- C-type Y2O3, O-site N (NO), charge +3, spin 1, about C1 symmetry, nucleus: Y with 6 O at 2.13 to 2.63 Å, 3.39 Å from the atom with the most spin: PBEsol on HSE06 geometries (remark: this charge is never the stable one; the isotropic part lacks core polarization) isotropic ⁸⁹Y hyperfine coupling a -2.63 MHz, axial ⁸⁹Y hyperfine coupling b (A∥ = a + 2b) -0.64 MHz
- alpha-quartz SiO2 (space group No. 154), Si-site Y (YSi), charge +1, spin 1, about C1 symmetry, nucleus: Y with 7 O at 1.99 to 2.74 Å, part of the defect, 3.24 Å from the atom with the most spin: PBEsol on HSE06 geometries (remark: a lower, rearranged state exists; the isotropic part lacks core polarization) isotropic ⁸⁹Y hyperfine coupling a 3.23 MHz, axial ⁸⁹Y hyperfine coupling b (A∥ = a + 2b) -0.07 MHz
- diamond cubic Si (space group No. 227), substitutional Y dopant (YSi), charge 0, spin 1/2, about C1 symmetry, nucleus: Y with 6 Si at 2.70 to 3.31 Å, part of the defect, 2.8 Å from the atom with the most spin: PBEsol on HSE06 geometries (remark: sensitive to the k-mesh; the isotropic part lacks core polarization) isotropic ⁸⁹Y hyperfine coupling a -5.38 MHz, axial ⁸⁹Y hyperfine coupling b (A∥ = a + 2b) -3.80 MHz